Simulation summary

AlAgC4N4 (#215)
functional: r2SCAN meta-GGA
static k value: 3